{"formula": "amorphous In-Zn oxide (In:Zn = 1:2)", "case": "In atom (bonded to 5 O; 2.54 Å from the defect) at an O vacancy holding two H (charge +2; as one H on metal and a hydroxyl; the missing O was bonded to 1 In and 3 Zn; nearest metals Zn at 1.9 Å, Zn at 2.0 Å, In at 2.2 Å, Zn at 2.2 Å and Zn at 2.8 Å)", "xc": "DFT (r2SCAN)", "remark": "not checked against measurements; a learned potential made the glass; without the cell's charged background, about 0.2 eV higher per unit of positive charge; with the core hole its sign may differ", "In 1s BE shift (initial state only) vs. mean In BE of the defect-free film [eV]": 0.37, "initial-state In 1s core-level binding energy shift relative to the same atom in the defect-free structure [eV]": 0.30}
{"formula": "diamond cubic Si", "sg": "Fd-3m", "case": "C on Si's site next to interstitial N, net spin 1 μB at charge 0 and 0 μB at charge -1", "xc": "HISS + one-dimensional multiphonon theory with HSE06 coupling", "remark": "such values missed their lab check badly, and real capture can be far faster", "direct multiphonon electron capture cross-section at 300 K, charge state 0 [cm²]": 1.7e-14}
{"formula": "In-Ga-Zn oxide (amorphous, 3:2:1 metal atomic ratio)", "case": "Ga atom (bonded to 5 O; 3.16 Å from the defect) at an O vacancy (charge 0; the missing O was bonded to 1 In, 1 Ga and 2 Zn; nearest metals Ga at 1.7 Å, Zn at 2.0 Å, In at 2.4 Å, Zn at 2.5 Å and Ga at 3.2 Å)", "xc": "HSE06 on r²SCAN geometries", "remark": "such values missed their lab check; a learned potential made the glass; the sign means little, as η is near 1", "nuclear quadrupole coupling constant C_Q of ⁷¹Ga [MHz]": 13.7}
{"formula": "initially unpassivated niobium (110) surface with iodine adsorbed to an areal density of 9.8 atoms/nm²", "case": "removal of one surface atom as NbI5(g), 0.92 nm² supercell", "xc": "rev-vdW-DF2//r²SCAN+rVV10", "remark": "not checked against measurements; a rebuilt layer, which a real surface needn't reach; an upper bound", "E_removal (easiest site found, any ligands from the surface) [eV]": 4.09}
{"formula": "SiMe3(NHSiMe3) adsorbed on bare rutile TiO2(110)", "case": "0.87 intact molecules per nm²", "xc": "ωB97M-V//r²SCAN+rVV10", "remark": "not checked against measurements; depends on the slab's thickness", "electronic adsorption energy ΔE_ads, exothermic negative [eV]": -1.51}
{"formula": "the reaction H2* + F* → HF* + H* on Si-terminated HfSi(210) (axes b < c < a)", "xc": "rev-vdW-DF2", "remark": "not checked against measurements", "ΔE_rxn (species adsorbed separately) [eV]": 1.28}
{"formula": "one adsorbed Ag atom on a (0001)-oriented Ti substrate compressed by 1.5% along both in-plane directions", "xc": "r²SCAN+rVV10", "remark": "this method missed its lab check on metal adatoms", "adatom binding energy relative to the free atom (negative = bound) [eV]": -3.040}
{"formula": "monoclinic InGaZnO4", "sg": "P2/m, No. 10", "case": "tungsten replacing indium next to magnesium replacing zinc, Ga and Zn ordered in rows, charge +2, spin 1/2, on the In site with 6 O at a mean 2.19 Å, about C1 symmetry, nucleus: In with 6 O at 2.13 to 2.29 Å, 3.35 Å from the atom with the most spin, mean of 2 alike", "xc": "DD-PBE0 on HSE06 geometries", "remark": "sensitive to the k-mesh; the isotropic part lacks core polarization", "A_iso(¹¹⁵In) [MHz]": 367, "anisotropic ¹¹⁵In hyperfine interaction constant b (A∥ = a + 2b) [MHz]": 5.52}
{"formula": "bare hexagonal La2O3(0001)", "case": "etch step *LaBr2 + HBr(g) → *LaBr2-Br + H (on 1 O), where Br is shared with La (HBr splitting its H-Br bond; once the site has reacted with 2 HBr), 1.20 nm² cell", "xc": "r²SCAN+rVV10", "remark": "not checked against measurements; a barrierless path may exist; a lower path may exist; the saddle may be that of another motion", "E_act (adsorbed reactants → TS) [eV]": 0.03, "transition-state energy relative to the separated reactants [eV]": -0.33, "reverse barrier [eV]": 1.94}
{"formula": "gaseous SiMe3(dmae)", "case": "name: (2-dimethylaminoethoxy)trimethylsilane", "xc": "binary-encounter-Bethe (BEB) theory on G0W0 levels//ωB97X-D3(BJ)", "remark": "not checked against measurements", "electron impact energy at maximum σ_ion [eV]": 74}
{"formula": "ZnO", "case": "lead replacing zinc, charge +1, spin 1/2, about C3v symmetry, nucleus: Zn with 4 O at 1.95 to 2.01 Å, 3.31 Å from the atom with the most spin, mean of 3 alike", "xc": "r²SCAN on HSE06 geometries", "eQV_zz/h (⁶⁷Zn) [MHz]": 12.2, "∫(ρ↑ − ρ↓) dV over the atom's Voronoi cell [electrons]": 0.002}
{"formula": "perovskite CaTiO3 with 2 K on the Ca site and 2 Ta on the Ti site in 8 formula units", "case": "single special quasirandom structure, fully relaxed (zero stress), SG Cc", "xc": "r²SCAN+rVV10", "remark": "not checked against measurements", "mean Ta–X distance (X = bonded atom) [Å]": 1.975, "minimum bond length around Ta [Å]": 1.944, "effective coordination number (ECN) of tantalum": 5.9, "maximum Ta displacement from the ideal position [Å]": 0.08, "maximum O displacement from the ideal position [Å]": 0.50}
{"formula": "AlN", "case": "hydrogen interstitial next to magnesium replacing aluminum, charge -1, spin 1/2, about Cs symmetry, nucleus: Al with 4 N at 1.84 to 1.91 Å, 3.9 Å from the atom with the most spin, mean of 2 alike", "xc": "PBEsol on HSE06 geometries", "remark": "this charge is never the stable one", "e²qQ/h of ²⁷Al [MHz]": -3.63, "∫(ρ↑ − ρ↓) dV over the atom's Voronoi cell [electrons]": 0.017}
{"formula": "Si3Ge (P-4m2) with Tl on 4.17% of the Si sites (1.5×10²¹ cm⁻³)", "case": "ordered alloy, periodic array of neutral dopants, site beside 2 Si and 2 Ge, at the undoped r2SCAN lattice, site symmetry mm2, no spin-orbit coupling", "xc": "DFT (r2SCAN)", "remark": "not checked against measurements; another form is close in energy, and other methods may prefer it; the band is ill-defined at some k-points; the Fermi level is uncertain", "VBM position above EF [eV]": 0.393, "distance of the Fermi level below the bottom of the conduction band [eV]": 0.716}
{"formula": "tetragonal (P42/nmc) Hf0.25Zr0.75O2 with Ba on 3.12% of the cation sites and compensating vacancies on 1.56% of the O sites", "case": "stress-free, one quasi-random Zr24Hf7BaO63 cell", "xc": "HSE06 on r²SCAN+rVV10 geometries", "remark": "not checked against measurements", "highest occupied level relative to that of the polar Pca2_1 phase, aligned at the anions [eV]": -0.04, "CBO with respect to the polar Pca21 phase, aligned at the anions [eV]": 0.24}
{"formula": "amorphous-state HfOF2", "case": "reaction HfBr4* → Hf vacancy + HfBr4(g) at a top Hf atom (originally bonded to 6 F), 1.39 nm² supercell", "xc": "ωB97M-V//r²SCAN+rVV10", "remark": "not checked against measurements; a state may be metastable; one site of one small amorphous model", "energy change on desorption of the etch product [eV]": 2.56}
{"formula": "cubic RuAl", "sg": "Pm-3m, No. 221", "case": "Sn randomly substituted for Al, concentration 50% on the aluminum sublattice, 25.0 per 100 sites overall, frozen ions, orientationally averaged", "xc": "r²SCAN + Kubo-Greenwood on PBEsol geometries", "remark": "the extrapolation to zero broadening is over 20% unsure", "residual (zero-temperature) resistivity [μΩ-cm]": 3.8, "specific residual resistivity of the defects ρ0/c [μΩ cm per % of sites]": 0.15}
{"formula": "In-Ga-Zn oxide (amorphous, 1:1:4 metal atomic ratio)", "case": "Zn atom (bonded to 4 O; 3.20 Å from the defect) at interstitial H (charge +1; as a hydroxyl; nearest metals Zn at 2.3 Å, Ga at 2.6 Å, Ga at 2.7 Å, In at 2.9 Å and Zn at 2.9 Å)", "xc": "DFT (r2SCAN)", "remark": "such values missed their lab check; a learned potential made the glass", "C_Q(⁶⁷Zn) [MHz]": -13.6, "EFG asymmetry parameter η": 0.82}
{"formula": "cubic Ir", "sg": "Fm-3m, No. 225", "case": "(111) cleavage with Ca replacing Ir atoms at the fracture plane, Ca coverage 3.91 atoms nm⁻² or 1 per 4 primitive 1×1 cells, no net cell charge, cleavage through a 2.22 Å interlayer gap", "xc": "r²SCAN+rVV10 on r²SCAN geometries", "remark": "not checked against measurements", "relaxed work of separation W_sep (both surfaces combined) [J/m^2]": 4.51}
{"formula": "an O vacancy holding one H in amorphous In-La oxide (In:La = 5:1)", "case": "charge -1, with H bonded to In at 1.80 Å, La at 2.61 Å, and 2.48 Å from the nearest O", "xc": "DFT (r2SCAN)", "remark": "a learned potential made the glass; this method's wavenumbers just missed their lab check", "largest harmonic wavenumber of the hydrogen vibrations [1/cm]": 1594, "Bader charge of H [e]": -0.45}
{"formula": "amorphous SiO2 with 1.4 × 10¹⁴ free OH groups/cm²", "case": "etch step (*O)2SiF2 + HF(g) → (*O)SiF3 + *OH (HF breaking the Si-O back bond; once the site has reacted with 1 HF), Si site with initial bond lengths Si-F 1.58, 1.58 Å and Si-O 1.59, 1.61 Å, breaking the 1.59 Å bond, 1.45 nm² cell", "xc": "r²SCAN+rVV10", "remark": "one patch of a glass that a learned potential made; one site of one small amorphous model; other bonds change too; the product has a lower form; the surface is metastable, as it has a lower form", "length of the newly formed Si–F bond in the product [Å]": 1.56, "length of the newly formed O–H bond in the product [Å]": 0.96}
{"formula": "water attack on the SiN_x model cluster SiF3-NHSiF3 in the aqueous phase with rupture of the Si–N bond", "case": "3 additional explicit water molecules, pure water, associative mechanism", "xc": "PBE0-D3(BJ)/SMD//B3LYP-D4", "remark": "this method missed its lab check", "ΔG(separated reactants → reactant complex) at 25 °C [kJ mol⁻¹]": 18.4, "ΔG of TS1 for Si-O bond formation at 25 °C with respect to the separate reactants [kJ mol⁻¹]": 26.4, "free-energy difference at 25 °C (first intermediate, an adduct, minus separated reactants) [kJ mol⁻¹]": -13.8, "Gibbs free energy of the second intermediate (adduct) relative to the separated reactants at 25 °C [kJ mol⁻¹]": -19.5, "Gibbs energy ΔG of transition state 3 (involving 2 hydrogen transfers) at 25 °C referenced to the reactants at infinite separation [kJ mol⁻¹]": 12.2, "ΔG(INT3, adduct) vs. separated reactants at 25 °C [kJ mol⁻¹]": -6.6}
{"formula": "the reaction Rh(acac)(CO)2* → Rh(CO)2* + acac* on Rh(211) precovered with 1.7 acac per nm²", "case": "1.78 nm² cell, acac: acetylacetonate", "xc": "r²SCAN+rVV10//rev-vdW-DF2", "remark": "the same calculation in rev-vdW-DF2 missed its lab check on clean surfaces' barriers; any barrier to entering the layer is left out; the slab's lower magnetic state isn't used", "saddle-point energy with respect to the gaseous reactant [eV]": -3.23}
{"formula": "an O vacancy in amorphous In-Ga-Zn oxide (In:Ga:Zn = 2:1:3)", "case": "162-atom sample no. 1", "xc": "HISS + transition-state theory with r²SCAN prefactors", "remark": "a learned potential made the glass; not checked against measurements; corrected for the glass's own relaxation", "base-10 logarithm of the diffusivity prefactor D0 in cm²/s in the +2 charge state, 100–400 °C": -0.8}
{"formula": "B-Nb2O5", "sg": "C2/c", "case": "Ag on Nb's site", "xc": "DD-RSH-CAM", "minimum Ag–O interatomic distance in charge state +6 [Å]": 2.04, "magnitude of the Ag displacement from its lattice site for defect charge +6 [Å]": 0.11, "minimum Ag–O interatomic distance in charge state +5 [Å]": 2.04, "magnitude of the Ag displacement from its lattice site for defect charge +5 [Å]": 0.17, "minimum Ag–O interatomic distance in charge state +1 [Å]": 2.01, "magnitude of the Ag displacement from its lattice site for defect charge +1 [Å]": 0.42}
{"formula": "O vacancy near the interface in HfO2/SiO2/Si(001)", "case": "3.6 Å from the second SiO2/HfO2 interface, numbered 3, into amorphous HfO2, 3 Hf bonded", "xc": "hybrid DFT (HSE06)", "remark": "one site in one model; not converged with the cell's size; a lower structure may be missing; this method missed its lab check", "thermodynamic transition level ε(+2/0) relative to the Si valence band maximum [eV]": 0.57, "(+2/0) charge transition level below the CBM of Si [eV]": 0.56, "E(+2/0) − EV, with EV of amorphous HfO2 [eV]": 3.79, "depth of the (+2/0) defect level below the conduction band edge of amorphous HfO2 [eV]": 1.76, "E(+2/0) − EV, with EV of amorphous SiO2 [eV]": 4.42, "depth of the (+2/0) defect level below the conduction band edge of amorphous SiO2 [eV]": 3.05}
{"formula": "short-circuited W(110)/wurtzite Al0.67Sc0.33N(0001)/W(110) capacitor", "case": "8 cation planes thick, ordered alloy with zigzag chains of the rarer cation, bcc W strained to fit the film, abrupt single-domain model, with 1 N added for each outermost cation at its top interface, polarized away from the top interface", "xc": "TASK on r²SCAN+rVV10 geometries", "remark": "the same calculation in HSE06 missed its lab check; an electrode reconstructed", "Φn (P pointing away from the interface) [eV]": 2.97, "electron SBH at the interface on the head side of the polarization vector [eV]": 1.72, "hole SBH at the interface on the tail side of the polarization vector [eV]": 0.68, "p-type Schottky barrier with polarisation pointing towards the interface [eV]": 1.93}
{"formula": "rutile TiO2 with 1 La for Ti and 1 interstitial Li in 8 formula units", "case": "lowest arrangement found, stress-free, space group P1, the ideal rutile cell's axes a ≤ b", "xc": "r²SCAN+rVV10", "remark": "this method missed its lab check; the rutile cell is partly reconstructed; the cell is polar, so this may be a frozen ferroelectric's response; undoped rutile TiO2 comes out much too soft", "soft-mode dielectric strength normalised to the sum over all polar phonons (E ∥ b)": 0.15}
{"formula": "In-Ga-Zn oxide (amorphous, 1:4:1 metal atomic ratio)", "case": "mean spectrum of 8 random O atoms, pristine structure from quench run 4, 1 eV line broadening, absolute energy scale set by the measured peak of ZnO", "xc": "r²SCAN with a full core hole", "remark": "not checked against measurements; a learned potential made the glass", "oxygen K-edge photoabsorption cross section at peak 1 of 2 [Mb]": 1.01, "X-ray absorption cross-section σ at the 2nd of 2 O K-edge peaks [Mb]": 0.82}
{"formula": "InN (000-1) surface, 2×2, In adatoms, otherwise adsorbate-free", "case": "reaction In(CH3)3(g) → In(CH3)2* + CH3* (dissociative adsorption; In(CH3)2 goes to the N rest atom and CH3 to the In adatom) at an adatom and the nearest rest atom (bare In and bare N), 1.30 nm² supercell", "xc": "rev-vdW-DF2//r²SCAN+rVV10", "remark": "not checked against measurements", "adsorption energy before reaction (negative if bound) [eV]": -1.91, "ΔE_rxn from the separated reactants to the product [eV]": -2.88}
{"formula": "(Mg, Si) co-doped layered hexagonal AlN with 8.33% Mg and 8.33% Si on the cation sites, layers held flat", "case": "on a wurtzite-phase (0001) template at +2% epitaxial strain, single quasirandom Al40Mg4Si4N48 supercell", "xc": "r²SCAN+rVV10", "effective CN of Al": 4.0, "average length of bonds to Al [Å]": 1.873, "effective CN of Mg": 4.3, "average length of bonds to Mg [Å]": 1.984, "effective CN of Si": 4.0, "average length of bonds to Si [Å]": 1.783}
{"formula": "zinc-blende BN", "case": "copper replacing boron, charge +1, spin 3/2, about Td symmetry, nucleus: Cu with 4 N at 1.80 Å, part of the defect and with the most spin", "xc": "r²SCAN on HSE06 geometries", "remark": "transition-metal guests' couplings missed their lab check; the orbital term is left out, and may be large", "dipolar ⁶³Cu hyperfine coupling A_dip (A∥ = A_iso + 2A_dip) [MHz]": 0.00}